Ru thermal ALD on the Ru(10-11) surface with Ru(acac)3 as the precursor and Si$_2$H$_6$ as the co-reactant, doses: 10 Pa for 2 s then 100 Pa for 10 s, with 5 s purges, acac: acetylacetonate
functional: a mean-field microkinetic model on optB88-vdW//rev-vdW-DF2 (worse than guessing on published processes)
remark: this model missed its lab check; the precursor already loosens a ligand as it lands; the model has no sink for the precursor's carbon, so any that stays limits growth; no growth of Ru, with solid SiO2 favoured; that may be false, as this functional puts deposition too far uphill
net Ru GPC at 100 °C: 0.00 atoms/nm²